First-principles data

When monoclinic AuIn3Sr2 [Cm, #8] is calculated with PBEsol, the ρ(300 K) is 41.5 μΩ-cm.

We ran LDA on orthorhombic ReSSe3W [Pmn2_1, #31] and found that its V/N is 18.7 Å³/atom.

We ran PBEsol on Mg5HgO6 [P-6m2] and found that its c44 is 54.67 GPa and its Voigt-Reuss-Hill Poisson ratio ν_VRH is 0.408.

When Sc3In3AlN7 [R3m] is calculated with PBEsol, the effective mass of electrons is 0.60 m₀.

We ran PET-OMat-S (machine-learned potential) on AgCNS [C2/c] (+4.5% shear strain between [010] and [100]) and found that its energy difference ΔE with respect to the unstrained lattice is 0.591 meV/atom and its tangential stress is 0.199 GPa.

When rhombohedral Ge2NiPtTi2 [R3m, #160] ([0001] axis strained uniaxially by -1%) is calculated with r2SCAN, the V/N is 16.1 Å³/atom.

When NiRhAl2 [Fm-3m] is calculated with HSE12s (remark: without LO-TO splitting), the maximum zone-center phonon frequency (no LO-TO splitting) is 336 cm⁻¹.

When CSi3 [P-4m2] is calculated with PET-OMAD-S (machine-learned potential), the V/N is 14.6 Å³/atom.